First-principles data

* a-InGaZnO4 obtained at a quenching rate of 270 K ps⁻¹, O atom (bonded to 2 Ga and 1 Zn; 2.99 Å from the defect) at an O vacancy (charge 0; the missing O was bonded to 1 In, 2 Ga and 1 Zn; nearest metals Ga at 1.5 Å, Zn at 1.7 Å, Ga at 2.4 Å, In at 2.5 Å and In at 3.5 Å): LAK on r²SCAN geometries (remark: such values missed their lab check; a learned potential made the glass; the sign means little, as η is near 1) NQCC C_Q for ¹⁷O 5.08 MHz
* rutile titanium dioxide, Sn dopant on a Ti site (Sn_Ti): DD-RSH-CAM lowest thermodynamically stable charge state 0.00 e